First-principles data

At the PBEsol level, O4WZr (Pc) shows a theoretical density of 8.575 g/cm^3, an average nearest-neighbor distance ⟨dNN⟩ of 2.039 angstrom, a length of lattice vector a of 5.036 angstrom, a unit cell dimension b of 5.017 angstrom, a unit-cell parameter c of 5.326 angstrom and a β (conventional cell) of 102.6 degrees.
At the PBEsol level, the (001) facet of MgO3Si (C2/m) (16.5 Å thick film) shows an average nearest-neighbor distance ⟨dNN⟩ of 1.699 angstrom, a film thickness t from the outermost nuclear positions of 15.45 angstrom and a minimum distance between any two atoms of 1.589 angstrom.